Simulation summary

According to r2SCAN meta-GGA, orthorhombic CaCoSi3 in #65 has a density of 3.66 g/cm³, an energy above competing phases of 96 meV/atom, a cohesive energy of 4.55 eV/atom and a states at Fermi level of 0.50 per eV per atom.